Calculations on CrCmO3 in Pnma with r2SCAN+U yield a zz component of the Cr electric-field-gradient tensor in its principal axis system of 0.38 ×10²¹ V/m², an asymmetry parameter of the electric field gradient at Cr of 0.89, a Cr NQCC (absolute value) of 1.39 MHz and a max. NQR freq. (Cr) of 0.779 MHz.
Calculations on Zn3Pd2Ba2 in C2/m with r2SCAN yield a zz component of the Ba electric-field-gradient tensor in its principal axis system of -13.5 ×10²¹ V/m², an asymmetry parameter of the electric field gradient at Ba of 0.39, a Ba NQCC (absolute value) of 77.1 MHz, a max. NQR freq. (Ba) of 39.5 MHz, a zz component of the Pd electric-field-gradient tensor in its principal axis system of 12.6 ×10²¹ V/m² and an asymmetry parameter of the electric field gradient at Pd of 0.64.